Computed values

Compound  Space group  Theory  Result
C₂₀H₁₈I₄N₄O₂  P1̄, #2  r2SCAN+rVV10 shifted to the HSE06 gap  threshold energy for direct absorption of 10 per micrometer 0.83 eV; maximum theoretical PV efficiency for a 0.5-micrometer-thick absorber (direct absorption only) 25.7 %
lanthanum copper rhodium oxide (La₂CuRhO₆)  R3̄, #148  HSE  theoretical minimum direct band gap 1.06 eV
C₂₈H₁₈Cl₆Cu₂N₂O₁₆  P1̄, #2  r2SCAN+rVV10  number of electrons in occupied 2p states per N atom 3.2; band center ε_2p − E_VBM of occupied N states -7.06 eV; number of electrons in occupied 1s states per H atom 0.5; band center ε_1s − E_VBM of occupied H states -7.20 eV; number of electrons in occupied 3d states per Cu atom 9.2; band center ε_3d − E_VBM of occupied Cu states -2.70 eV
lanthanum yttrium arsenide (LaY₂As₃)  Immm, #71  r2SCAN+rVV10  mean atoms-in-molecules (AIM) basin volume for La 21.8 Å3; mean atoms-in-molecules (AIM) basin volume for Y 16.0 Å3; mean atoms-in-molecules (AIM) basin volume for As 34.3 Å3
barium manganese vanadium oxide (BaMnV₂O₈)  C2/m, #12  r2SCAN+U  B/G 1.66; compressional wave velocity 5.15 km/s; transverse acoustic velocity 2.98 km/s; average sound speed v_avg 3.31 km/s; Debye temperature (ΘD) 403 K; minimum lattice thermal conductivity 1.0 W/mK
Fe₃Co₃Ni₂ intermetallic  Immm, #71  r2SCAN with spin–orbit coupling  Ni orbital moment for magnetization along the b axis 0.042 μB; Ni orbital moment for magnetization along the c axis 0.041 μB
CaMn2AsN  Cmcm  r²SCAN  c-axis hole mass mh,c 0.56 m_0; hole effective mass along the a axis 3.1 m_0; hole mass along the b-axis 12 m_0
scandium iridium antimonide (ScIrSb)  F4̄3m, #216  r²SCAN  formation energy from the elements -0.97 eV/atom